solid C8H18Si2 (SMILES C[Si](C)(C)C#C[Si](C)(C)C) (molecular crystal, SG P21/c, 2 f.u./primitive cell) was studied in rev-vdW-DF2 (remark: this method missed its lab check on differences between like compounds; probably too high, as the crystal has no thermal expansion or disorder; a very soft mode may overstate the entropy and pressure), where its ΔS_sub(298 K, 1 bar) equals 210 J/(mol K).